| formula | symmetry | system | method | remark | calculated G0W0 direct quasiparticle gap [eV] |
|---|---|---|---|---|---|
| SrCaTi2Ge2O10 | No. 4 | - | G0W0 from r2SCAN | - | 5.14 |
| Mg4Ta6O19 | No. 197 | - | G0W0 from r2SCAN | - | 4.93 |
| CaCo2O4 | Pnma | - | G0W0 from r2SCAN | - | 1.99 |
| GaAl2N3 | No. 8 | gap: G0W0 | G0W0 from r2SCAN | - | 5.27 |
| Rb2AlH2F3 | No. 65 | gap: G0W0 | G0W0 from r2SCAN | - | 8.06 |
| Bi4O4Se3 | No. 38 | - | G0W0 from r2SCAN | - | 1.87 |
| Ba2Zn3F10 | No. 12 | - | G0W0 from r2SCAN | - | 8.93 |
| Ba2NdAlO5 | No. 4 | - | G0W0 from r2SCAN | 4f levels left out | 6.04 |
| HgAsO3 | No. 162 | - | G0W0 from r2SCAN | - | 3.61 |
| zircon-type HfSiO4 | - | - | G0W0 from r2SCAN | - | 8.64 |
| PrInO3 perovskite | - | - | G0W0 from r2SCAN | 4f levels left out | 4.69 |
| CaO | Pm-3m | - | G0W0 from r2SCAN | - | 5.81 |
| jeppeite (K2Ti6O13) | - | - | G0W0 from r2SCAN | - | 4.84 |
| YSc3O6 | No. 11 | - | G0W0 from r2SCAN | - | 4.90 |
| BaTb2O4 | No. 62 | - | G0W0 from r2SCAN | 4f levels left out | 5.36 |
| Ba2MgGe2O7 | P-421m | - | G0W0 from r2SCAN | - | 6.74 |
| ilmenite MgSnO3 | - | - | G0W0 from r2SCAN | - | 5.59 |
| HfGe2O6 | No. 15 | - | G0W0 from r2SCAN | - | 7.03 |
| ZnSb2O4 | No. 135 | - | G0W0 from r2SCAN | - | 4.24 |
| CaZnF4 | No. 88 | - | G0W0 from r2SCAN | - | 9.98 |
| Tl2SrO4 | No. 62 | - | G0W0 from r2SCAN | - | 1.22 |
| CaZn2F6 | No. 162 | - | G0W0 from r2SCAN | - | 9.69 |
| corundum-type Mg4Ta2O9 | - | - | G0W0 from r2SCAN | - | 6.96 |
| ZnGeTeO6 | P312 | - | G0W0 from r2SCAN | - | 4.77 |